| Compound | Symmetry | Case | Method | Remark | Segregation energy at the site closest to the fault plane (negative = bound) [eV] |
|---|---|---|---|---|---|
| tantalum | Im-3m | Sc_Ta at the unstable stacking fault along the 1/2[1-11] slip path on (110) | PBEsol on r2SCAN geometries | not checked against measurements | -0.302 |